Simulation summary

Ba₄PtP (P2/m), +0.5% biaxial strain parallel to (010); r2SCAN meta-GGA; calculated energy gap 0.00 eV
CsKPH (P3m1); rSCAN; calculated lowest direct bandgap 1.454 eV
HfTaNbRu₃ (P4mm); r2SCAN meta-GGA; average volume per atom 16.1 A^3/atom
Cs₂Rb₂Au₂HCl (P2/m); r2SCAN meta-GGA; highest phonon frequency at q = 0 for the cell used in the calculation 512.6 cm-1; excess enthalpy over a mechanical mixture of P2/m Cs₄Au₂HCl and P2/m Rb₄Au₂HCl 4.124 meV atom⁻¹
SnZnSe₂ (P6₃mc), fixed SnZnS₂ cell; rVV10; density of states within about 0.2 eV of the Fermi energy 0.059 states/eV per atom
V₃CuN (Pm-3m), fixed Co₃CuN cell; SOGGA11; density of states within about 0.2 eV of the Fermi energy 0.934 states/eV per atom
LaPt₂In₂B (P4/mmm); HSE06 hybrid DFT (remark: without LO-TO splitting); highest-frequency Γ mode without LO–TO splitting 386 cm-1
La₂InS₄Cl (C2/m); mBEEF; orientationally averaged effective hole mass (harmonic average) 0.616 m0
YScBi₂O₈ (P2); DFT (PBEsol); electron band mass 0.37 m0
Sr₅Te₂S₂Se (C2/m); HSE06 hybrid DFT; calculated energy gap 2.46 eV
La3P2O (Immm); MACE-MPA-0 (machine-learned potential); frequency of the lowest Γ-point optical mode (negative values denote imaginary frequencies) -58.81 cm-1
Pb2ZrTiO6 (Cm), -4.5% biaxial strain in the (010) plane; HISS; average volume per atom 12.8 A^3/atom
ScPt₂Zn₃ (P6/mmm); DFT-LDA; density of states within about 0.2 eV of the Fermi energy 0.530 states/eV per atom
Cr₃Mo₂WB₆ (C2), fixed Ta₃Mo₂WB₆ cell; DFT (PBEsol); density of states within about 0.4 eV of the Fermi energy 0.786 states/eV per atom
WTiAl10 (P312); r²SCAN+rVV10; density of states within about 0.4 eV of the Fermi energy 0.471 states/eV per atom
Cd₂HgSe₂Te (Cm); DFT (PBEsol); heat of formation -0.39 eV per atom